Computed values

At the r2SCAN with semicore states level, an In atom (bonded to 5 O at 2.12 to 2.16 Å) (the higher in coupling of 2 such) in amorphous 4:2:3 indium-gallium-zinc oxide (undefected host, quenched structure no. 6) (remark: such values missed their lab check, which had only other elements; a learned potential made the glass) shows a quadrupole coupling C_Q of ¹¹⁵In of 287 MHz.
At the HSE06 on r2SCAN geometries level, an In atom (bonded to 6 O; to 5 O without the defect; 3.06 Å from the defect) at interstitial H (charge +1; as a hydroxyl; nearest metals Ga at 2.3 Å, Zn at 2.6 Å, Ga at 2.9 Å, In at 3.1 Å and Ga at 3.2 Å) in amorphous 2:2:1 indium-gallium-zinc oxide (remark: such values missed their lab check, which had only other elements; a learned potential made the glass; includes a lasting rearrangement of the glass) shows a quadrupole coupling C_Q of ¹¹⁵In of 321 MHz.
At the LAK on r2SCAN geometries level, an In atom (bonded to 6 O at 2.12 to 2.26 Å) in amorphous In-Ga-O with In:Ga = 1:5 (undefected host, quenched structure no. 2) (remark: such values missed their lab check, which had only other elements; a learned potential made the glass; the sign means little, as η is near 1) shows a quadrupole coupling C_Q of ¹¹⁵In of 97 MHz.
According to HSE06 on r2SCAN geometries, an In atom (bonded to 6 O; 3.62 Å from the defect) at interstitial H (charge +1; as a hydroxyl; nearest metals Zn at 2.2 Å, In at 2.6 Å, In at 2.7 Å, In at 2.8 Å and In at 2.9 Å) in amorphous 10:1:1 indium-gallium-zinc oxide (remark: such values missed their lab check, which had only other elements; a learned potential made the glass) has a quadrupole coupling C_Q of ¹¹⁵In of 139 MHz.